1. AgTa2F12 (space group P-1): r2SCAN+rVV10 layer exfoliation energy 16.6 meV/Å², energy cost per atom of exfoliating a layer 27 meV/atom, ionization potential of the 2D sheet 9.44 eV
2. Nb2CS2 (space group P-3m1): r2SCAN+rVV10 layer exfoliation energy 25.7 meV/Å², energy cost per atom of exfoliating a layer 48 meV/atom, density of states D(E_F) of the free-standing layer 0.29 per eV per atom, monolayer work function 5.79 eV, layer thickness d (between outermost atomic centres) 5.62 angstrom
3. CoCrTe4 (space group P2/m): r2SCAN+rVV10 layer exfoliation energy 29.1 meV/Å², energy cost per atom of exfoliating a layer 122 meV/atom, rigid-layer exfoliation energy 40.5 meV/Å², density of states D(E_F) of the free-standing layer 0.41 per eV per atom, monolayer work function 5.28 eV
4. NaAg2RuBr8 (space group P2/m): r2SCAN+rVV10 layer exfoliation energy 15.2 meV/Å², energy cost per atom of exfoliating a layer 69 meV/atom, ionization potential of the 2D sheet 6.56 eV, electron affinity of an isolated layer 6.47 eV
5. NbS3 (space group P21/m): r2SCAN+rVV10 layer exfoliation energy 25.6 meV/Å², energy cost per atom of exfoliating a layer 52 meV/atom, density of states D(E_F) of the free-standing layer 0.28 per eV per atom, monolayer work function 5.08 eV, layer thickness d (between outermost atomic centres) 5.87 angstrom
6. MnTaTe5 (space group Cmcm): r2SCAN+rVV10 layer exfoliation energy 21.2 meV/Å², energy cost per atom of exfoliating a layer 87 meV/atom, density of states D(E_F) of the free-standing layer 0.15 per eV per atom, monolayer work function 4.85 eV, layer thickness d (between outermost atomic centres) 4.40 angstrom
7. Mn(H2PO4)2·2H2O (space group P21/c): r2SCAN+U+rVV10 layer exfoliation energy 33.6 meV/Å², energy cost per atom of exfoliating a layer 71 meV/atom, rigid-layer exfoliation energy 62.9 meV/Å², ionization potential of the 2D sheet 5.37 eV
8. TiBrCl (space group Pmn21): r2SCAN+U+rVV10 layer exfoliation energy 11.6 meV/Å², energy cost per atom of exfoliating a layer 48 meV/atom, E_exf (lower-energy stacking) 12.1 meV/Å², ionization potential of the 2D sheet 5.27 eV
9. LuSeI (space group Pmmn): r2SCAN+rVV10 layer exfoliation energy 12.9 meV/Å², energy cost per atom of exfoliating a layer 49 meV/atom, ionization potential of the 2D sheet 6.42 eV, electron affinity of an isolated layer 3.77 eV
10. SbSe2 (space group P-3m1): r2SCAN+rVV10 layer exfoliation energy 21.0 meV/Å², energy cost per atom of exfoliating a layer 90 meV/atom, E_exf (lower-energy stacking) 24.0 meV/Å², density of states D(E_F) of the free-standing layer 0.80 per eV per atom, monolayer work function 5.40 eV
11. CaPaBr6 (space group C2/m): r2SCAN+rVV10 layer exfoliation energy 11.6 meV/Å², energy cost per atom of exfoliating a layer 69 meV/atom, ionization potential of the 2D sheet 5.45 eV
12. YBiO2I2 (space group P4mm): r2SCAN+rVV10 layer exfoliation energy 17.1 meV/Å², energy cost per atom of exfoliating a layer 45 meV/atom, work function difference ΔΦ between the two faces of the monolayer 0.39 eV